First-principles data

rocksalt-structured MgO/BeO superlattice with (001) interfaces, 2 and 1 cation planes in turn, stress-free, space group Cc, pseudocubic axes a ≤ b, single domain at 0 K and fixed strain; r2SCAN+rVV10 with PBEsol's Born charges and ε∞ (remark: not checked against measurements; the rock-salt cell is probably only metastable; functionals give different forms of the rock-salt cell; functionals disagree over twofold along one direction; functionals give different space groups; r2SCAN+rVV10 misses the rise in permittivity seen in real (Be,Mg)O films); mean static permittivity 8.99; static permittivity normal to the layers 9.52; static permittivity along a 8.25; static permittivity along b 9.18; static permittivity along c 9.54
t-HfO₂:Ca (P42/nmc) with 6.25% Ca on the cation sublattice and 3.12% charge-compensating V_O on the O sublattice, lattice-matched to the polar phase's (111) plane under 0% biaxial strain, own minimum-energy orientation, cation disorder from a single Hf₃₀Ca₂O₆₂ SQS; PBEsol (remark: the same calculation in r2SCAN+rVV10 missed its lab check; the tetragonal cell is distorted, and is tetragonal only on average); mean static permittivity (at fixed strain) 29.0; static permittivity normal to the film (at fixed strain, with its fourfold axis at about 55° to the film's normal) 29.0; lowest principal static permittivity (at fixed strain) 24.4; middle principal static permittivity (at fixed strain) 29.3; highest principal static permittivity (at fixed strain) 33.2
tetragonal P42/nmc phase of ZrO₂ with Al (6.25% of cation sites) and Ga (6.25% of cation sites), charge-balanced by vacancies on 3.12% of the O sublattice, fully relaxed, single Zr₂₈Al₂Ga₂O₆₂ SQS; HSE06 (remark: the same calculation in r2SCAN+rVV10 missed its lab check; the tetragonal cell is distorted, and is tetragonal only on average); mean static permittivity (at fixed strain) 29.1; lowest principal static permittivity (at fixed strain) 20.4; middle principal static permittivity (at fixed strain) 32.0; highest principal static permittivity (at fixed strain) 34.9
N-substituted t-phase Hf₀.₅Zr₀.₅O₂ (space group P42/nmc), 3.12% of anion sites N, 1.56% of O sites vacant for charge compensation, fully relaxed, single Hf₁₆Zr₁₆O₆₁N₂ SQS; r2SCAN (remark: the same calculation in r2SCAN+rVV10 missed its lab check); mean static permittivity (at fixed strain) 65.9; lowest principal static permittivity (at fixed strain) 19.8; middle principal static permittivity (at fixed strain) 57.0; highest principal static permittivity (at fixed strain) 121.0
t-HfO₂:Al (P42/nmc) with 6.25% Al on the cation sublattice and 1.56% charge-compensating V_O on the O sublattice, lattice-matched to the polar phase's (111) plane under -3% biaxial strain, own minimum-energy orientation, cation disorder from a single Hf₃₀Al₂O₆₃ SQS; r2SCAN (remark: the same calculation in r2SCAN+rVV10 missed its lab check; the tetragonal cell is distorted, and is tetragonal only on average); mean static permittivity (at fixed strain) 20.4; static permittivity normal to the film (at fixed strain, with its fourfold axis at about 55° to the film's normal) 19.1; lowest principal static permittivity (at fixed strain) 16.9; middle principal static permittivity (at fixed strain) 19.3; highest principal static permittivity (at fixed strain) 24.9
TiO₂ (anatase, 16 f.u.) with 1 of the Ti sites occupied by Sr and 1 of the O sites vacant, lowest arrangement found, stress-free, space group Pm, the ideal anatase cell's axes a ≤ b, single domain at 0 K and fixed strain; LDA (remark: the same calculation in r2SCAN+rVV10 missed its lab check; the cell is polar, so this may be a frozen ferroelectric's response); mean static permittivity 35.9; static permittivity along a 35.5; static permittivity along b 49.5; static permittivity along c 22.6
tetragonal P42/nmc phase of Hf₀.₅Zr₀.₅O₂ with Gd (3.12% of cation sites) and Sc (3.12% of cation sites), charge-balanced by vacancies on 1.56% of the O sublattice, fully relaxed, single Hf₁₅Zr₁₅GdScO₆₃ SQS; r2SCAN+rVV10 (remark: this method missed its lab check; functionals disagree widely); mean static permittivity (at fixed strain) 52.4; lowest principal static permittivity (at fixed strain) 19.1; middle principal static permittivity (at fixed strain) 66.8; highest principal static permittivity (at fixed strain) 71.2
Te-doped t-ZrO₂ (P42/nmc, 6.25% Te on cation sites), fully relaxed, single Zr₃₀Te₂O₆₄ SQS; r2SCAN+rVV10 (remark: this method missed its lab check); mean static permittivity (at fixed strain) 55.2; lowest principal static permittivity (at fixed strain) 19.9; middle principal static permittivity (at fixed strain) 67.0; highest principal static permittivity (at fixed strain) 78.8
perovskite SrTiO₃:Al,F (1 Al_Ti + 1 F_O per 4 f.u.), stress-free P4 cell, most stable ordering found, pseudocubic frame with a ≤ b ≤ c, single-domain state at 0 K, strain held fixed; LDA (remark: the same calculation in r2SCAN+rVV10 missed its lab check; a very soft mode makes the permittivity uncertain along one axis; omits the quantum motion that keeps real SrTiO3 non-polar); mean static permittivity 83.4; static permittivity along a 90.4; static permittivity along b 90.4; static permittivity along c 69.6
Hf₀.₅Zr₀.₅O₂:Ga (6.25 cat%) in the monoclinic P21/c phase with compensating V_O on 1.56% of sites, lattice-matched to the polar phase's (001) plane under +1% biaxial strain, own minimum-energy orientation, cation disorder from a single Hf₁₅Zr₁₅Ga₂O₆₃ SQS; r2SCAN+rVV10 (remark: not checked against measurements); mean static permittivity (at fixed strain) 18.3; static permittivity normal to the film (at fixed strain, with its long axis in the film's plane and its twofold axis in the film's plane) 20.8; mean optical permittivity 4.65; lowest principal static permittivity (at fixed strain) 15.3; middle principal static permittivity (at fixed strain) 18.6; highest principal static permittivity (at fixed strain) 20.9
O-deficient orthorhombic Pca2_1 Hf₀.₇₅Zr₀.₂₅O₂ with uncompensated vacancies on 1.56% of the O sites, fully relaxed, single Hf₂₄Zr₈O₆₃ SQS; LDA (remark: not checked against measurements); mean static permittivity (at fixed strain) 22.0; mean optical permittivity 5.47; static permittivity along the long axis a (at fixed strain) 19.7; static permittivity along b (at fixed strain) 24.2; static permittivity along the polar axis c (at fixed strain) 22.1
Y/Ta co-substituted Hf₀.₅Zr₀.₅O₂ (monoclinic, P21/c) with cation fractions of 6.25% and 6.25%, respectively, lattice-matched to the polar phase's (001) plane under 0% biaxial strain, own minimum-energy orientation, cation disorder from a single Hf₁₄Zr₁₄Y₂Ta₂O₆₄ SQS; LDA (remark: not checked against measurements); mean static permittivity (at fixed strain) 18.8; static permittivity normal to the film (at fixed strain, with its long axis along the film's normal and its twofold axis in the film's plane) 15.5; mean optical permittivity 5.18; lowest principal static permittivity (at fixed strain) 15.3; middle principal static permittivity (at fixed strain) 20.0; highest principal static permittivity (at fixed strain) 21.2
polar o-ZrO₂ co-doped on the cation sublattice with Sc (9.38%) and V (9.38%), fully relaxed, single Zr₂₆Sc₃V₃O₆₄ SQS; r2SCAN (remark: linear only in small fields); mean static permittivity (at fixed strain) 32.4; static permittivity along the long axis a (at fixed strain) 27.1; static permittivity along b (at fixed strain) 34.7; static permittivity along the polar axis c (at fixed strain) 35.3
polar orthorhombic (Pca21) HfO2 with Sc on 6.25% of the cation sites and compensating vacancies on 1.56% of the O sites, (001) film at +1% biaxial strain, one quasi-random Hf30Sc2O63 cell; r2SCAN+rVV10 (remark: not checked against measurements); mean static permittivity (at fixed strain) 21.7; static permittivity normal to the film (at fixed strain) 22.4; mean optical permittivity 4.69; static permittivity along the long axis a (at fixed strain) 19.3; static permittivity along b (at fixed strain) 23.6; static permittivity along the polar axis c (at fixed strain) 22.4
t-ZrO₂:Sr (P42/nmc) with 6.25% Sr on the cation sublattice and 3.12% charge-compensating V_O on the O sublattice, fully relaxed, single Zr₃₀Sr₂O₆₂ SQS; LDA (remark: the same calculation in r2SCAN+rVV10 missed its lab check; functionals disagree widely); mean static permittivity (at fixed strain) 38.2; lowest principal static permittivity (at fixed strain) 24.6; middle principal static permittivity (at fixed strain) 40.6; highest principal static permittivity (at fixed strain) 49.3
t-Hf₀.₅Zr₀.₅O₂:Sm (P42/nmc) with 6.25% Sm on the cation sublattice and 1.56% charge-compensating V_O on the O sublattice, fully relaxed, single Hf₁₅Zr₁₅Sm₂O₆₃ SQS; r2SCAN+rVV10 (remark: this method missed its lab check; the tetragonal cell is distorted, and is tetragonal only on average); mean static permittivity (at fixed strain) 36.8; lowest principal static permittivity (at fixed strain) 22.0; middle principal static permittivity (at fixed strain) 40.0; highest principal static permittivity (at fixed strain) 48.5
HfO₂:Nd (12.5 cat%) in the monoclinic P21/c phase with compensating V_O on 3.12% of sites, fully relaxed, single Hf₂₈Nd₄O₆₂ SQS; PBEsol; mean static permittivity (at fixed strain) 18.7; lowest principal static permittivity (at fixed strain) 16.0; middle principal static permittivity (at fixed strain) 19.2; highest principal static permittivity (at fixed strain) 20.8
tetragonal (P42/nmc) ZrO₂ co-doped with 3.12 at.% In and 3.12 at.% Ta (cation basis), fully relaxed, single Zr₃₀InTaO₆₄ SQS; HSE06 (remark: the same calculation in r2SCAN+rVV10 missed its lab check; functionals disagree widely); mean static permittivity (at fixed strain) 69.3; lowest principal static permittivity (at fixed strain) 18.6; middle principal static permittivity (at fixed strain) 91.6; highest principal static permittivity (at fixed strain) 97.8
(Ca + F)-doped rutile TiO₂ (8-f.u. cell, 1 Ti replaced with Ca, 2 O replaced with F), energetically most favorable arrangement found, no external stress, P1 space group, axes of the rutile parent cell with a ≤ b, single-domain fixed-cell response at 0 K; PBEsol (remark: the same calculation in r2SCAN+rVV10 missed its lab check; the cell is polar, so this may be a frozen ferroelectric's response; undoped rutile TiO2 comes out much too soft); mean static permittivity 70.6; static permittivity along a 70.3; static permittivity along b 66.0; static permittivity along c 75.6
gadolinium-doped HfO₂ in the polar Pca2_1 phase, Gd on 6.25% of cation sites with compensating V_O on 1.56% of O sites, (111) film, equibiaxial strain 0%, one SQS realization, cell contents Hf₃₀Gd₂O₆₃; r2SCAN (remark: not checked against measurements); mean static permittivity (at fixed strain) 22.0; static permittivity normal to the film (at fixed strain) 21.8; mean optical permittivity 4.66; static permittivity along the long axis a (at fixed strain) 19.3; static permittivity along b (at fixed strain) 23.5; static permittivity along the polar axis c (at fixed strain) 23.1
monoclinic (P21/c) ZrO2 with Ca on 3.12% of the cation sites and compensating vacancies on 1.56% of the O sites, clamped to the polar phase's (001) plane at +3% biaxial strain, in its own lowest orientation, one quasi-random Zr31CaO63 cell; r2SCAN (remark: not checked against measurements); mean static permittivity (at fixed strain) 20.4; static permittivity normal to the film (at fixed strain, with its long axis in the film's plane and its twofold axis in the film's plane) 22.2; mean optical permittivity 4.77; lowest principal static permittivity (at fixed strain) 17.5; middle principal static permittivity (at fixed strain) 21.6; highest principal static permittivity (at fixed strain) 22.2
zinc-doped ZrO₂ in the polar Pca2_1 phase, Zn on 3.12% of cation sites with compensating V_O on 1.56% of O sites, (111) film, equibiaxial strain +2%, one SQS realization, cell contents Zr₃₁ZnO₆₃; r2SCAN (remark: not checked against measurements); mean static permittivity (at fixed strain) 29.0; static permittivity normal to the film (at fixed strain) 28.0; mean optical permittivity 4.97; static permittivity along the long axis a (at fixed strain) 22.3; static permittivity along b (at fixed strain) 31.4; static permittivity along the polar axis c (at fixed strain) 33.5
anatase TiO2 with 1 Bi for Ti and 1 interstitial H in 8 formula units, lowest arrangement found, stress-free, space group P1, the ideal anatase cell's axes a ≤ b, single domain at 0 K and fixed strain; PBEsol (remark: the same calculation in r2SCAN+rVV10 missed its lab check; the cell is polar, so this may be a frozen ferroelectric's response); mean static permittivity 48.8; static permittivity along a 40.8; static permittivity along b 75.9; static permittivity along c 29.7
monoclinic (P21/c) HfO2 with Ti on 6.25% of the cation sites, clamped to the polar phase's (111) plane at +1% biaxial strain, in its own lowest orientation, one quasi-random Hf30Ti2O64 cell; r2SCAN (remark: not checked against measurements; the monoclinic phase is strongly distorted); mean static permittivity (at fixed strain) 33.1; static permittivity normal to the film (at fixed strain, with its long axis at about 55° to the film's normal, its twofold axis at about 55° to the film's normal and the normal within its acute angle) 22.6; mean optical permittivity 4.63; lowest principal static permittivity (at fixed strain) 17.0; middle principal static permittivity (at fixed strain) 27.6; highest principal static permittivity (at fixed strain) 54.6